Computed values

1. V_O–H complex with a single H in low-density a-InGaZnO₄ (density 5.53 g/cm³), charge state +1, H bonded to Ga (1.55 Å), closest O 2.68 Å away from H: r2SCAN meta-GGA (remark: a learned potential made the glass; this method's wavenumbers just missed their lab check) highest harmonic vibrational frequency of H 1910 cm-1, net atomic charge of H from Bader analysis -0.42 e
2. hydrogen interstitial defect in a-In-Zn-O, In/Zn = 1/3, total charge -1, r(H–Zn)₁ = 1.63 Å, r(H–Zn)₂ = 1.68 Å, r(H···O) = 2.45 Å to the nearest O: r2SCAN meta-GGA (remark: a learned potential made the glass; this method's wavenumbers just missed their lab check) highest harmonic vibrational frequency of H 1823 cm-1, net atomic charge of H from Bader analysis -0.45 e
3. H_i in a-In-Sn-Zn-O (In:Sn:Zn = 1:1:1), total charge -1, r(H–Sn) = 1.94 Å, r(H–In) = 1.96 Å, r(H···O) = 2.55 Å to the nearest O: r2SCAN meta-GGA (remark: a learned potential made the glass; this method's wavenumbers just missed their lab check) highest harmonic vibrational frequency of H 1245 cm-1, net atomic charge of H from Bader analysis -0.47 e
4. hydrogen interstitial defect in a-In-Ga-O, In/Ga = 1/5, charge state -1, H bonded to Ga (1.53 Å), closest O 2.16 Å away from H: r2SCAN meta-GGA (remark: a learned potential made the glass; this method's wavenumbers just missed their lab check) highest harmonic vibrational frequency of H 2091 cm-1, net atomic charge of H from Bader analysis -0.41 e
5. interstitial H in amorphous Ga-Zn oxide (Ga:Zn = 5:1), charge -1, with H bonded to Ga at 1.56 Å, and 2.55 Å from the nearest O: r2SCAN meta-GGA (remark: a learned potential made the glass; this method's wavenumbers just missed their lab check) highest harmonic vibrational frequency of H 1928 cm-1, net atomic charge of H from Bader analysis -0.40 e
6. an O vacancy holding one H in amorphous In-Ga-Zn oxide (In:Ga:Zn = 5:1:3), charge +1, with H bonded to Ga at 1.71 Å, Zn at 1.80 Å, and 2.59 Å from the nearest O: r2SCAN meta-GGA (remark: a learned potential made the glass; this method's wavenumbers just missed their lab check) highest harmonic vibrational frequency of H 1422 cm-1, net atomic charge of H from Bader analysis -0.47 e
7. hydrogen interstitial defect in a-Ga-Zn-O, Ga/Zn = 1/5, total charge -1, r(H–Zn)₁ = 1.69 Å, r(H–Zn)₂ = 2.02 Å, r(H···O) = 2.61 Å to the nearest O: r2SCAN meta-GGA (remark: a learned potential made the glass; this method's wavenumbers just missed their lab check) highest harmonic vibrational frequency of H 1313 cm-1, net atomic charge of H from Bader analysis -0.48 e
8. an O vacancy holding one H in amorphous In-Ga-Zn oxide (In:Ga:Zn = 3:1:1), charge -1, with H bonded to In at 1.75 Å, In at 2.44 Å, and 2.36 Å from the nearest O: r2SCAN meta-GGA (remark: a learned potential made the glass; this method's wavenumbers just missed their lab check) highest harmonic vibrational frequency of H 1712 cm-1, net atomic charge of H from Bader analysis -0.40 e
9. an O vacancy holding one H in amorphous In-Zn oxide (In:Zn = 5:1), charge +1, with H bonded to Zn at 1.68 Å, In at 1.99 Å, and 2.73 Å from the nearest O: r2SCAN meta-GGA (remark: a learned potential made the glass; this method's wavenumbers just missed their lab check) highest harmonic vibrational frequency of H 1323 cm-1, net atomic charge of H from Bader analysis -0.46 e
10. H_i in a-In-Ga-Zn-O (In:Ga:Zn = 10:1:1), total charge -1, r(H–In)₁ = 1.80 Å, r(H–In)₂ = 1.83 Å, r(H···O) = 2.60 Å to the nearest O: r2SCAN meta-GGA (remark: a learned potential made the glass; this method's wavenumbers just missed their lab check) highest harmonic vibrational frequency of H 1912 cm-1, net atomic charge of H from Bader analysis -0.44 e
11. interstitial H in amorphous In-Zn oxide (In:Zn = 2:1), charge -1, with H bonded to Zn at 1.91 Å, In at 2.01 Å, Zn at 2.06 Å, and 2.59 Å from the nearest O: r2SCAN meta-GGA (remark: a learned potential made the glass; this method's wavenumbers just missed their lab check) highest harmonic vibrational frequency of H 1111 cm-1, net atomic charge of H from Bader analysis -0.49 e
12. O vacancy occupied by a single H atom in amorphous In-Ga-Zn-O (In:Ga:Zn = 4:1:1), total charge -1, r(H–In)₁ = 1.80 Å, r(H–In)₂ = 2.29 Å, r(H···O) = 2.74 Å to the nearest O: r2SCAN meta-GGA (remark: a learned potential made the glass; this method's wavenumbers just missed their lab check) highest harmonic vibrational frequency of H 1417 cm-1, net atomic charge of H from Bader analysis -0.44 e
13. H_i in a-In-Ga-Zn-O (In:Ga:Zn = 2:1:3), charge state -1, H bonded to In (1.77 Å), closest O 2.39 Å away from H: r2SCAN meta-GGA (remark: a learned potential made the glass; this method's wavenumbers just missed their lab check) highest harmonic vibrational frequency of H 1604 cm-1, net atomic charge of H from Bader analysis -0.39 e
14. V_O filled by one H in amorphous In-Ga-O, In:Ga = 2:1, total charge -1, r(H–Ga) = 1.53 Å, r(H–In) = 2.38 Å, r(H···O) = 2.40 Å to the nearest O: r2SCAN meta-GGA (remark: a learned potential made the glass; this method's wavenumbers just missed their lab check) highest harmonic vibrational frequency of H 2069 cm-1, net atomic charge of H from Bader analysis -0.44 e
15. an O vacancy holding one H in amorphous In-Ga-Zn oxide (In:Ga:Zn = 4:2:3), charge +1, with H bonded to In at 1.92 Å, In at 2.28 Å, In at 2.34 Å, and 2.63 Å from the nearest O: r2SCAN meta-GGA (remark: a learned potential made the glass; this method's wavenumbers just missed their lab check) highest harmonic vibrational frequency of H 1253 cm-1, net atomic charge of H from Bader analysis -0.50 e
16. H_i in a-In-Ga-Zn-O (In:Ga:Zn = 1:1:2), charge -1, with H bonded to Ga at 1.72 Å, Zn at 2.18 Å, In at 2.18 Å, and 2.41 Å from the nearest O: r2SCAN meta-GGA (remark: a learned potential made the glass; this method's wavenumbers just missed their lab check) highest harmonic vibrational frequency of H 1376 cm-1, net atomic charge of H from Bader analysis -0.49 e
17. V_O filled by one H in amorphous Ga-Zn-O, Ga:Zn = 1:2, charge state +1, H bonded to Ga (1.54 Å), closest O 2.71 Å away from H: r2SCAN meta-GGA (remark: a learned potential made the glass; this method's wavenumbers just missed their lab check) highest harmonic vibrational frequency of H 1960 cm-1, net atomic charge of H from Bader analysis -0.36 e
18. interstitial H in amorphous In-Zn oxide (In:Zn = 1:1), charge -1, with H bonded to Zn at 1.65 Å, In at 2.02 Å, and 2.73 Å from the nearest O: r2SCAN meta-GGA (remark: a learned potential made the glass; this method's wavenumbers just missed their lab check) highest harmonic vibrational frequency of H 1495 cm-1, net atomic charge of H from Bader analysis -0.45 e
19. H_i in a-In-Ga-Zn-O (In:Ga:Zn = 1:3:6), total charge -1, r(H–Ga) = 1.64 Å, r(H–Zn) = 1.92 Å, r(H···O) = 2.42 Å to the nearest O: r2SCAN meta-GGA (remark: a learned potential made the glass; this method's wavenumbers just missed their lab check) highest harmonic vibrational frequency of H 1619 cm-1, net atomic charge of H from Bader analysis -0.45 e
20. V_O filled by one H in amorphous In-Si-O, In:Si = 5:1, net charge +1, bond lengths: H-Si 1.53 Å, H-In 2.19/2.36 Å, closest H-O contact: 2.48 Å: r2SCAN meta-GGA (remark: a learned potential made the glass; this method's wavenumbers just missed their lab check) highest harmonic vibrational frequency of H 1958 cm-1, net atomic charge of H from Bader analysis -0.72 e
21. hydrogen interstitial defect in a-Ga-Zn-O, Ga/Zn = 1/1, total charge -1, r(H–Ga) = 1.64 Å, r(H–Zn) = 1.73 Å, r(H···O) = 2.44 Å to the nearest O: r2SCAN meta-GGA (remark: a learned potential made the glass; this method's wavenumbers just missed their lab check) highest harmonic vibrational frequency of H 1771 cm-1, net atomic charge of H from Bader analysis -0.45 e
22. H_i in a-In-Ga-Zn-O (In:Ga:Zn = 3:2:1), charge state -1, H bonded to Ga (1.56 Å), closest O 2.43 Å away from H: r2SCAN meta-GGA (remark: a learned potential made the glass; this method's wavenumbers just missed their lab check) highest harmonic vibrational frequency of H 1856 cm-1, net atomic charge of H from Bader analysis -0.43 e
23. O vacancy occupied by a single H atom in amorphous In-Ga-Zn-O (In:Ga:Zn = 1:2:1), total charge -1, r(H–Ga)₁ = 1.58 Å, r(H–Ga)₂ = 2.20 Å, r(H···O) = 2.39 Å to the nearest O: r2SCAN meta-GGA (remark: a learned potential made the glass; this method's wavenumbers just missed their lab check) highest harmonic vibrational frequency of H 1849 cm-1, net atomic charge of H from Bader analysis -0.46 e
24. hydrogen interstitial defect in a-Ga-Zn-O, Ga/Zn = 2/1, total charge -1, r(H–Zn)₁ = 1.63 Å, r(H–Zn)₂ = 1.67 Å, r(H···O) = 2.41 Å to the nearest O: r2SCAN meta-GGA (remark: a learned potential made the glass; this method's wavenumbers just missed their lab check) highest harmonic vibrational frequency of H 1733 cm-1, net atomic charge of H from Bader analysis -0.43 e
25. H interstitial defect in amorphous Ga₂O₃, total charge -1, r(H–Ga)₁ = 1.57 Å, r(H–Ga)₂ = 2.17 Å, r(H···O) = 2.40 Å to the nearest O: r2SCAN meta-GGA (remark: a learned potential made the glass; this method's wavenumbers just missed their lab check) highest harmonic vibrational frequency of H 1917 cm-1, net atomic charge of H from Bader analysis -0.47 e
26. an O vacancy holding one H in amorphous In-Ga-Zn oxide (In:Ga:Zn = 3:1:2), charge +1, with H bonded to In at 1.87 Å, In at 2.10 Å, and 2.91 Å from the nearest O: r2SCAN meta-GGA (remark: a learned potential made the glass; this method's wavenumbers just missed their lab check) highest harmonic vibrational frequency of H 1306 cm-1, net atomic charge of H from Bader analysis -0.44 e
27. V_O filled by one H in amorphous In-Ga-O, In:Ga = 1:2, charge state +1, H bonded to Ga (1.51 Å), closest O 2.10 Å away from H: r2SCAN meta-GGA (remark: a learned potential made the glass; this method's wavenumbers just missed their lab check) highest harmonic vibrational frequency of H 2143 cm-1, net atomic charge of H from Bader analysis -0.33 e
28. O vacancy occupied by a single H atom in amorphous In-Ga-Zn-O (In:Ga:Zn = 2:1:1), total charge +1, r(H–In)₁ = 1.81 Å, r(H–In)₂ = 1.94 Å, r(H···O) = 2.61 Å to the nearest O: r2SCAN meta-GGA (remark: a learned potential made the glass; this method's wavenumbers just missed their lab check) highest harmonic vibrational frequency of H 1623 cm-1, net atomic charge of H from Bader analysis -0.44 e
29. V_O filled by one H in amorphous In-Ga-O, In:Ga = 3:1, total charge +1, r(H–Ga) = 1.63 Å, r(H–In) = 2.03 Å, r(H···O) = 2.67 Å to the nearest O: r2SCAN meta-GGA (remark: a learned potential made the glass; this method's wavenumbers just missed their lab check) highest harmonic vibrational frequency of H 1624 cm-1, net atomic charge of H from Bader analysis -0.46 e
30. O vacancy occupied by a single H atom in amorphous In-Ga-Sn-O (In:Ga:Sn = 4:1:1), total charge +1, r(H–In)₁ = 1.83 Å, r(H–In)₂ = 1.95 Å, r(H···O) = 2.42 Å to the nearest O: r2SCAN meta-GGA (remark: a learned potential made the glass; this method's wavenumbers just missed their lab check) highest harmonic vibrational frequency of H 1612 cm-1, net atomic charge of H from Bader analysis -0.44 e
31. interstitial H in amorphous In-Zn oxide (In:Zn = 1:5), charge -1, with H bonded to Zn at 1.66 Å, Zn at 1.76 Å, Zn at 2.22 Å, and 2.39 Å from the nearest O: r2SCAN meta-GGA (remark: a learned potential made the glass; this method's wavenumbers just missed their lab check) highest harmonic vibrational frequency of H 1575 cm-1, net atomic charge of H from Bader analysis -0.46 e
32. interstitial H in amorphous In-Ga-Zn oxide (In:Ga:Zn = 2:2:1), charge -1, with H bonded to Zn at 1.65 Å, In at 2.03 Å, and 2.57 Å from the nearest O: r2SCAN meta-GGA (remark: a learned potential made the glass; this method's wavenumbers just missed their lab check) highest harmonic vibrational frequency of H 1474 cm-1, net atomic charge of H from Bader analysis -0.44 e